DFT results

formula	system	functional	remark	result
amorphous Si₃N₄ with surface densities of 4.3 NH₂ and 4.3 NH per nm²	reaction [C4H7O2]* + Ru(tmm)(CO)3 → [C4H7O2]Ru(tmm)(CO)2* + CO (Ru(tmm)(CO)3 = tricarbonyl(trimethylenemethane)ruthenium) at a full inhibitor layer of butanoic acid (bound by nPrCOOH + NH2* → C4H7O2* + NH3; 4.3 per nm²), less one molecule per cell,, 1.16 nm² surface unit cell	rev-vdW-DF2//r2SCAN+rVV10	not checked against measurements; an unconfirmed saddle; its edge-sharing tetrahedra may be unusually reactive; one patch of a glass that a learned potential made; the slab has a lower form	transition-state energy (relative to the separated reactants) 1.67 eV; activation barrier (from the adsorbed state) 2.21 eV
amorphous Al2O3 with 7.2 OH per nm²	reaction O-H* + Ru(EtCp)2 → O-Ru(EtCp)* + EtCpH (Ru(EtCp)2 = bis(ethylcyclopentadienyl)ruthenium) at a full inhibitor layer of ethanol (bound by EtOH + OH* → C2H5O* + H2O; 5.4 per nm²), 1.11 nm² cell	HSE06-D3(BJ)//r2SCAN+rVV10	not checked against measurements; a higher saddle may lie on the way; from a constrained structure, not a true saddle; one patch of a glass that a learned potential made; the slab has a lower form	transition-state energy (relative to the separated reactants) 4.02 eV; activation barrier (from the adsorbed state) 4.76 eV; shift of the transition-state energy by the inhibitor (inhibited less uninhibited surface, each at its best site) 3.06 eV
bare (0001) face of ruthenium	reaction Ru(EtCp)2 → C14H17Ru* + H* (by C-H scission; Ru(EtCp)2 = bis(ethylcyclopentadienyl)ruthenium) at a full inhibitor layer of 2,2,6,6-tetramethyl-3,5-heptanedione (enol) (bound by Hthd → C11H19O2* + ½ H2; 1.9 per nm²), 1.57 nm² surface unit cell	r2SCAN+rVV10	not checked against measurements; an unconfirmed saddle	transition-state energy (relative to the separated reactants) 0.99 eV; activation barrier (from the adsorbed state) 1.64 eV; shift of the transition-state energy by the inhibitor (inhibited less uninhibited surface, each at its best site) 3.28 eV
amorphous MoO₃ with 4.1 × 10¹⁴ OH/cm² (model of Mo native oxide)	reaction [C2H5O]* + MoCl5 → Cl* + [C2H5O]MoCl4 at a full inhibitor layer of ethanol (bound by EtOH + OH* → C2H5O* + H2O; 3.4 per nm²), 1.46 nm² surface unit cell	optB88-vdW//r2SCAN+rVV10	not checked against measurements; from a constrained structure, not a true saddle; one patch of a glass that a learned potential made; the products lie above the transition state	transition-state energy (relative to the separated reactants) -0.93 eV
bare (0001) face of cobalt	reaction [C6H5N]H* + CoCp2 → [C6H5N]Co(C5H5)* + CpH (CoCp2 = bis(cyclopentadienyl)cobalt) at a full inhibitor layer of aniline (bound by aniline → C6H6N* + ½ H2; 2.0 per nm²), 1.47 nm² surface unit cell	rev-vdW-DF2//r2SCAN+rVV10	not checked against measurements; a spectator ligand has slipped on or left its metal	transition-state energy (relative to the separated reactants) 0.82 eV; reaction energy (from the separated reactants to the adsorbed products) 0.67 eV
organosilicate glass (SiCOH) with two methyl groups to three Si (modelled as Si27C18O45H54)	reaction Si-CH3 + H2 → Si-H + CH4 of one molecule with one Si-CH3 bond, at one 1.83 Å bond picked as typical, with the attacked Si bonded to 3 O and 1 C, and the leaving C to 3 H and 1 Si at angles of 109°, 110° and 113° to the bond	rev-vdW-DF2 on r2SCAN+rVV10 geometries	barely checked against measurements; the glass is a bond-switching model; other bonds change too; probably about 0.2 eV too low, to judge by coupled cluster on molecules	transition-state energy (relative to the free gas and the empty glass) 2.98 eV; activation barrier (from the molecule's lowest state beside the bond) 3.10 eV
bare (111) face of platinum	reaction [C6H6N]H* + Hf(NMe2)4 → [C6H6N]Hf(NMe2)3* + HNMe2 (Hf(NMe2)4 = tetrakis(dimethylamido)hafnium) at a full inhibitor layer of aniline (bound by aniline → aniline*; 1.8 per nm²), 1.67 nm² surface unit cell	rev-vdW-DF2//r2SCAN+rVV10	not checked against measurements	transition-state energy (relative to the separated reactants) -0.34 eV; activation barrier (from the adsorbed state) 0.66 eV; reaction energy (from the separated reactants to the adsorbed products) -1.22 eV; reaction energy (from the separated reactants to the separated products) -0.30 eV
Si0.5Ge0.5(100)-(2×1), with one Cl on each dimer atom	reaction Ge2H6 → GeH2(GeH3)* + H*, 1.22 nm² cell	HSE06-D3(BJ)//r2SCAN+rVV10	r2SCAN+rVV10 missed its lab check on barriers; one random arrangement of the alloy	transition-state energy (relative to the separated reactants) 1.31 eV
amorphous Y2Si2O7	reaction Y-O + H2O → Y-OH + H-O of one molecule with one Y-O bond, at one 2.31 Å bond picked as typical, with the attacked Y bonded to 7 O, and the leaving O to 1 Si and 2 Y at angles of 87° and 127° to the bond	PBE0-D3(BJ) on r2SCAN+rVV10 geometries	barely checked against measurements; a learned potential made the glass; other bonds change too; probably about 0.2 eV too low, to judge by coupled cluster on molecules; the search is unsure in glasses with a metal; the highest of 2 saddles; the H passes by way of another atom; the attacked bond doesn't fully break	transition-state energy (relative to the free gas and the empty glass) 0.61 eV
amorphous-phase ZrSiO₄	reaction Si-O + H2O → Si-OH + H-O of one molecule with one Si-O bond, one site selected for a low-lying product, d(Si–O) = 1.62 Å, attacked Si with 4 O neighbors, leaving O with 1 Si and 2 Zr, ∠ at O = 90° and 171° from this bond	r2SCAN+rVV10	barely checked against measurements; a learned potential made the glass; other bonds change too; probably about 0.2 eV too low, to judge by coupled cluster on molecules; the search is unsure in glasses with a metal; the attacked bond doesn't fully break; a higher saddle may lie on the way	transition-state energy (relative to the free gas and the empty glass) 0.16 eV
a-SiOCN containing 11 at.% H (Si₄₀O₄₀N₁₈C₁₀H₁₄ cell)	reaction Si-N + H2 → Si-H + H-N of one molecule with one Si-N bond, single representative site, bond length 1.73 Å, nearest neighbors 2 O, 1 N and 1 C for the attacked Si and 3 Si for the leaving N, Si–N–Si angles of 116° and 118° with the breaking bond	PBE0-D3(BJ) on r2SCAN+rVV10 geometries	barely checked against measurements; the glass is a bond-switching model; probably about 0.2 eV too low, to judge by coupled cluster on molecules; the attacked bond doesn't fully break	transition-state energy (relative to the free gas and the empty glass) 2.56 eV; activation barrier (from the molecule's lowest state beside the bond) 2.73 eV
otherwise H-terminated GaN(0001)	reaction SiH2(g) + NH2* → NH(SiH3)* (insertion in a surface bond) at a surface Ga atom, H adatoms at 0.75 per surface atom, one of them on an adjacent Ga, 1.05 nm² cell	RPBE//r2SCAN+rVV10	not checked against measurements; a higher saddle may lie on the way; a structure isn't fully relaxed; the surface rearranged as it relaxed	transition-state energy (relative to the separated reactants) -0.07 eV